Simulation summary

Within RPBE, a dangling bond of Si3≡C• type near the SiO2 interface with both polar faces of 4H-SiC (model 3) (0.7 Å into the 4H-SiC from interface 2, the C face, (000-1), of 4H-SiC against SiO2, total charge 0, reaction: C• + H2 → C-H + H) (remark: one path at one site in one model; the same calculation in HSE06 missed its lab check) is found to have a forward reaction barrier of 0.29 eV, an E_TS − E_FS of 0.09 eV and a ΔE = E_final − E_initial of 0.20 eV.